Calculated properties

| Compound | Symmetry | System | Theory | Result |
|---|---|---|---|---|
| Pt2Mo(100) surface | Immm | d_slab = 8.2 Å | vdW-DF3-opt1 | DOS within ~0.2 eV of E_F 0.796 states/eV per atom |
| Ga2Co5Mn(100) surface | I4/mmm | d_slab = 6.0 Å | HSE06 hybrid DFT | DOS within ~0.2 eV of E_F 0.230 states/eV per atom; spin polarisation in the vicinity of the Fermi level 14.25 %; maximum local spin moment 4.045 μB |
| Fe3Al2B2 | Cmmm | (100) surface, 5.8 Å film | HSE06 hybrid DFT | DOS within ~0.2 eV of E_F 0.282 states/eV per atom; spin polarisation in the vicinity of the Fermi level -3.85 %; maximum local spin moment 2.846 μB |
| Rh4VMg3(110) surface | P4/mmm | d_slab = 8.6 Å | DFT (PBEsol) | DOS within ~0.2 eV of E_F 0.749 states/eV per atom; maximum local spin moment 0.000 μB |
| Au2ScMgSi2 | P-6m2 | - | r2SCAN+SOC | DOS within ~0.2 eV of E_F 0.298 states/eV per atom |
| SnAs | I4mm | (100) surface, 5.9 Å film | DFT (PBEsol) | DOS within ~0.2 eV of E_F 0.651 states/eV per atom |
| Al6Co5Ir(010) surface | Cmmm | d_slab = 6.1 Å | HISS | DOS within ~0.2 eV of E_F 0.247 states/eV per atom |
| Sr3Ca4Zn | P4/mmm | (110) surface, 13.7 Å film | r2SCAN+D3(BJ) | DOS within ~0.2 eV of E_F 1.096 states/eV per atom |
| Co2FeScSb2(100) surface | Pmn2_1 | d_slab = 8.3 Å | DFT-LDA | DOS within ~0.2 eV of E_F 0.675 states/eV per atom; spin polarisation in the vicinity of the Fermi level -3.91 %; maximum local spin moment 2.389 μB |
| Al5AgW2Ti | Fmm2 | - | r2SCAN+rVV10 | DOS within ~0.2 eV of E_F 0.694 states/eV per atom |
| TaNb2Mo3 | Amm2 | - | MS-B86bl | DOS within ~0.2 eV of E_F 0.653 states/eV per atom |
| InZr2N | - | thin film exposing the (11-20) face, thickness ≈ 10 Å, indices referred to the ordered cell, Al substituted for the outermost In | DFT (PBEsol) | DOS within ~0.2 eV of E_F 0.474 states/eV per atom |